Calculated properties

L12 VCo$_3$
functional: HSEsol
remark: without LO-TO splitting
highest-frequency Γ mode without LO–TO splitting: 334 cm^-1

K4H2ClBr in P2/m, at 8 GPa
functional: r²SCAN
remark: without LO-TO splitting
highest-frequency Γ mode without LO–TO splitting: 910 cm^-1

zirconium arsenide (Zr$_2$As) in No. 139
functional: r²SCAN
remark: without LO-TO splitting
highest-frequency Γ mode without LO–TO splitting: 280 cm^-1

Bi₂CeLi₃ in P-3m1, no. 164, -0.75% biaxial strain in the (10-10) plane
functional: GGA-PBEsol
remark: without LO-TO splitting
highest-frequency Γ mode without LO–TO splitting: 373 cm^-1

InGa2AsSb2 in P3m1
functional: GGA-PBEsol
remark: without LO-TO splitting
highest-frequency Γ mode without LO–TO splitting: 217 cm^-1

Ga$_2$AlBAs$_4$ in No. 111
functional: GFN1-xTB (tight binding)
remark: without LO-TO splitting
highest-frequency Γ mode without LO–TO splitting: 453 cm^-1

Zn$_2$CdGe$_3$As$_6$ in No. 5
functional: GGA-PBEsol
remark: without LO-TO splitting
highest-frequency Γ mode without LO–TO splitting: 271 cm^-1

Ti-Cu-Pd-Al compound Ti$_2$CuPdAl$_2$ in No. 12, fixed Zr$_2$CuPdAl$_2$ cell
functional: r²SCAN
remark: without LO-TO splitting
highest-frequency Γ mode without LO–TO splitting: 419 cm^-1